PBEsol on HSE06 geometries run on wurtzite AlN (P63mc), B on Al's site next to Zr on Al's site, charge -1, spin 1, about Cs symmetry, nucleus: Al with 4 N at 1.90 to 1.91 Å, 2.97 Å from the atom with the most spin, mean of 2 alike (remark: sensitive to the k-mesh; the isotropic part lacks core polarization) finished: isotropic ²⁷Al HFCC = 15.1 MHz, ²⁷Al dipolar hyperfine coupling b (A_∥ = a_iso + 2b) = 3.49 MHz